compound; symmetry; case; method; d_min(Mo–Si), q = 0 [angstrom]; molybdenum displacement from the lattice site in the 0 charge state [angstrom]; d_min(Mo–Si), q = -1 [angstrom]; molybdenum displacement from the lattice site in the -1 charge state [angstrom]
GeSi3; P-4m2, tetragonal; Mo_Si, ordered alloy, 1c site with 4 Si nearest neighbors at an average distance of 2.36 Å; r2SCAN meta-GGA; 2.45; 0.05; 2.41; 0.05